DFT results

Calculations on Br⁻ coordination to aqueous [AuBr(H2O)3]²⁺ forming [AuBr2(H2O)2]⁺ and releasing H2O with ωB97M-V/SMD//B3LYP-D4 with 12 explicit outer waters (remark: this method missed its lab check; the method's mean absolute error on like measurements is 1.8 log units) yield a binding constant expressed as log10 K at 25 °C of 7.8 and a ΔrG⦵(25 °C) of -44.8 kJ mol⁻¹. Calculations on the reaction [Zn(H2O)6]²⁺ + C2H3O3⁻ ⇌ [Zn(C2H3O3)(H2O)4]⁺ + 2 H2O in aqueous solution (ligand, in any protonation state: glycolate) with ωB97M-V/SMD//B3LYP-D4 with 12 explicit outer waters plus a DLPNO-CCSD(T) correction found without them (remark: the same calculation in ωB97M-V/SMD missed its lab check; the method's mean absolute error on like measurements is 2.3 log units) yield a binding constant expressed as log10 K at 25 °C of 7.2. Calculations on the reaction of aqueous TaF5(H2O)2 with F⁻ to form TaF6⁻ and 2 H2O with PBE0-D3(BJ)/SMD//B3LYP-D4 with 12 explicit outer waters (remark: the same calculation in ωB97M-V/SMD missed its lab check; the method's mean absolute error on like measurements is 2.2 log units) yield a binding constant expressed as log10 K at 25 °C of 6.4. With r2SCAN-D4/SMD//B3LYP-D4 with 12 explicit outer waters, we obtain for the aqueous complexation reaction [Cr(H2O)6]³⁺ + Cl⁻ = [CrCl(H2O)5]²⁺ + H2O (remark: the same calculation in ωB97M-V/SMD missed its lab check; the method's mean absolute error on like measurements is 1.9 log units) a binding constant expressed as log10 K at 25 °C of -0.8. Calculations on F⁻ coordination to aqueous [Cu(H2O)6]²⁺ forming [CuF(H2O)5]⁺ and releasing H2O with ωB97M-V/SMD//B3LYP-D4 with no outer waters (remark: this method missed its lab check; the method's mean absolute error on like measurements is 8.1 log units) yield a binding constant expressed as log10 K at 25 °C of 16.1 and a ΔrG⦵(25 °C) of -91.9 kJ mol⁻¹. Calculations on the aqueous equilibrium [Pt(H2O)4]²⁺ + C3H4N2 ⇌ [Pt(C3H4N2)(H2O)3]²⁺ + H2O (ligand, in any protonation state: imidazole) with r2SCAN-D4/SMD//B3LYP-D4 with no outer waters (remark: the same calculation in ωB97M-V/SMD missed its lab check; the method's mean absolute error on like measurements is 8.8 log units) yield a binding constant expressed as log10 K at 25 °C of 16.4. Calculations on the solution-phase equilibrium C6H4O2²⁻ + [Ca(H2O)8]²⁺ ⇌ [Ca(C6H4O2)(H2O)6]⁰ + 2 H2O (solvent: water) (ligand, in any protonation state: catecholate) with r2SCAN-D4/SMD//B3LYP-D4 with 12 explicit outer waters (remark: the same calculation in ωB97M-V/SMD missed its lab check; the method's mean absolute error on like measurements is 1.9 log units) yield a binding constant expressed as log10 K at 25 °C of 6.4. With ωB97M-V/SMD//B3LYP-D4 with 12 explicit outer waters, we obtain for the reaction [Co(H2O)6]²⁺ + NH2OH ⇌ [Co(NH2OH)(H2O)5]²⁺ + H2O in aqueous solution (ligand, in any protonation state: hydroxylamine) (remark: this method missed its lab check; the method's mean absolute error on like measurements is 1.8 log units) a binding constant expressed as log10 K at 25 °C of 3.8 and a ΔrG⦵(25 °C) of -21.7 kJ mol⁻¹. Calculations on the aqueous equilibrium [ZnF3(H2O)2]⁻ + F⁻ ⇌ [ZnF4]²⁻ + 2 H2O with r2SCAN-D4/SMD//B3LYP-D4 with 12 explicit outer waters (remark: the same calculation in ωB97M-V/SMD missed its lab check; the method's mean absolute error on like measurements is 1.9 log units) yield a binding constant expressed as log10 K at 25 °C of -4.4. Calculations on complex formation in water (C5H7O2⁻ + [La(H2O)9]³⁺ ⇌ [La(C5H7O2)(H2O)7]²⁺ + 2 H2O) (ligand, in any protonation state: acetylacetonate) with r2SCAN-D4/SMD//B3LYP-D4 with no outer waters (remark: the same calculation in ωB97M-V/SMD missed its lab check; the method's mean absolute error on like measurements is 8.8 log units) yield a binding constant expressed as log10 K at 25 °C of 11.5. Calculations on the reaction [Pd(H2O)4]²⁺ + C3H4N2 ⇌ [Pd(C3H4N2)(H2O)3]²⁺ + H2O in aqueous solution (ligand, in any protonation state: pyrazole) with ωB97M-V/SMD//B3LYP-D4 with no outer waters (remark: this method missed its lab check; the method's mean absolute error on like measurements is 8.1 log units) yield a binding constant expressed as log10 K at 25 °C of 10.2 and a ΔrG⦵(25 °C) of -58.3 kJ mol⁻¹. With r2SCAN-D4/SMD//B3LYP-D4 with no outer waters, we obtain for the aqueous complexation of [Ru(H2O)6]³⁺ with the dianion C3H2O4²⁻ yielding [Ru(C3H2O4)(H2O)4]⁺ plus 2 H2O (ligand, in any protonation state: malonate) (remark: the same calculation in ωB97M-V/SMD missed its lab check; the method's mean absolute error on like measurements is 8.8 log units) a binding constant expressed as log10 K at 25 °C of 29.0. With ωB97M-V/SMD//B3LYP-D4 with 12 explicit outer waters, we obtain for the reaction [Ni(H2O)6]²⁺ + H2PO2⁻ ⇌ [Ni(H2PO2)(H2O)5]⁺ + H2O in aqueous solution (ligand, in any protonation state: hypophosphite) (remark: this method missed its lab check; the method's mean absolute error on like measurements is 1.8 log units) a binding constant expressed as log10 K at 25 °C of 2.7 and a ΔrG⦵(25 °C) of -15.3 kJ mol⁻¹. With DLPNO-CCSD(T)/CBS//B3LYP-D4 plus ωB97M-V/SMD solvation with no outer waters, we obtain for the aqueous complexation reaction [Al(H2O)6]³⁺ + Br⁻ = [AlBr(H2O)5]²⁺ + H2O (remark: the same calculation in ωB97M-V/SMD missed its lab check; the method's mean absolute error on like measurements is 9.5 log units) a binding constant expressed as log10 K at 25 °C of 2.8. Calculations on the ligand exchange reaction [Fe(H2O)6]³⁺ + NO2⁻ → [Fe(NO2)(H2O)5]²⁺ + H2O in water (ligand, in any protonation state: nitrite) with r2SCAN-D4/SMD//B3LYP-D4 with no outer waters (remark: the same calculation in ωB97M-V/SMD missed its lab check; the method's mean absolute error on like measurements is 8.8 log units) yield a binding constant expressed as log10 K at 25 °C of 11.0. Calculations on the aqueous equilibrium [CoF2(H2O)4]⁺ + F⁻ ⇌ [CoF3(H2O)3] + H2O with LC-ωPBE-D3(BJ)/SMD//B3LYP-D4 with no outer waters (remark: the same calculation in ωB97M-V/SMD missed its lab check; the method's mean absolute error on like measurements is 8.8 log units) yield a binding constant expressed as log10 K at 25 °C of 14.9.